DFT results

substrate-free (001) film of beta-Ga$_{2}$O$_{3}$ (C2/m) made up of 6 cationic layers, indexed on a 12.2 × 3.0 × 5.8 Å cell, 2×1 cell, with 1 × (O replaced by 2 Cl) on each face per 37 Å² cell
functional: one-shot HSE06 on r²SCAN+rVV10 orbitals and geometries
remark: not checked against measurements
specific surface energy (mean of both faces, relative to the crystal and free HCl and H2O at 0 K): 0.48 J/m^2
energy relative to the bulk β (C2/m) phase and free HCl and H2O at 0 K: 93.0 meV per cation
reaction energy relative to the bare film per O replaced by 2 Cl, consuming HCl and releasing H$_{2}$O (negative if favorable): -2.249 eV
change in ionization potential relative to the bare film (from the bulk VBM, averaged over both surfaces): -1.22 eV

AlN(10-10), with one NH2 on each top Al and one H on each top N, surface N atom (bonded to 3 H and Al; donating 2 H bonds to F, donating an H bond to N; 0.1 Å above the adsorbate-free surface's top heavy atom) beside intact adsorbed WF6, coverage 1.08 per nm²
functional: r²SCAN ΔSCF on r²SCAN+rVV10 geometries
remark: its lab check passed, but had no case like this; at best metastable, as a reacted form is lower; a bond of the surface opens
E$_{B}$(N 1s) (adsorbate-free surface E$_{vac}$ = 0, calibrated to one experimental line): 404.21 eV
XPS chemical shift of N 1s from the substrate component: 3.35 eV
initial-state term of ΔE$_{B}$(N 1s) relative to the substrate line: 1.89 eV
screening component of the substrate-referenced nitrogen 1s binding-energy shift: 1.46 eV

zirconium diboride (ZrB$_{2}$) (P6/mmm), rhenium dopant on a zirconium site
functional: r2SCAN
remark: not checked against measurements; may not be converged with the cell's size
heat of solution of rhenium (references: bulk Re and bulk Zr): 4.12 eV

transition state of the gas-phase oxidative addition Rh(hfac)(CO)2 + HCl → RhH(hfac)Cl(CO)2, singlet path; hfac: hexafluoroacetylacetonate
functional: ωB97X-D3(BJ)
breaking Cl–H bond length: 1.61 Å
bond order (Mayer) of the Cl–H bond undergoing cleavage: 0.44
forming Rh–Cl bond length: 2.42 Å
forming-bond Rh-Cl Mayer BO: 0.63
forming Rh–H bond length: 1.63 Å
forming-bond Rh-H Mayer BO: 0.53